Computed values

Calculations on the gas-phase dissociative ionization e⁻ + Si2H5(NiPr2) → SiH3SiH2N(CH(CH3)2)CHCH3 + CH3⁺ + 2 e⁻ (parent molecule: (diisopropylamino)disilane) with r2SCAN-D4//ωB97X-D3(BJ) (remark: not checked against measurements) yield a thermochemical threshold energy at 0 K of 13.16 eV.
Calculations on interstitial Mo at the Lomer edge dislocation in Si (Fd-3m) (Burgers vector 1/2⟨110⟩, line along ⟨110⟩, glide plane (001), core structure: 5/7 ring, one defect per 15.4 Å of line) with dielectric-dependent r2SCAN hybrid on r2SCAN geometries (remark: the same calculation in r2SCAN missed its lab check; the crystal between the cell's cores is strongly sheared) yield a binding energy to the dislocation (positive if they attract, charge 0) of 0.75 eV.
Calculations on a Cl atom (in a molecule with no bond to the surface; bonded to 2 F) of intact adsorbed ClF3 on (2×2)-O_hcp/Ru(0001) at θ_O = 0.25 (surface concentration Γ = 0.99 nm⁻²) with r2SCAN on r2SCAN+rVV10 geometries (remark: partly dissociated, with a bond stretched by over 18%; at best metastable, as a reacted form is lower) yield a Bader charge of Cl (ground state) of 1.12 e.
Calculations on Rh_Al in zinc-blende AlAs with r2SCAN with HSE06 band edges + a polaron self-interaction correction (remark: less sure for a partly filled d or f shell) yield a transition level above valence band (+1/0) of 0.75 eV and a transition level below conduction band (+1/0) of 1.34 eV.